Simulation summary

Compound; Space group; Theory; Remark; E_mix (ref. Pt2Ge and Pt2Si, both P-62m) [meV/atom]
Pt6SiGe2; P-6; rSCAN; doubtful: it includes the strain energy of another functional's geometry; 3.524